DFT results

Y2Sc4AlInN8 (space group #2); LDA (remark: doubtful: it includes the strain energy of another functional's geometry); energy of mixing ΔE_mix (reference states: YSc2InN4 and YSc2AlN4, both in space group C2/m): 8.890 meV per atom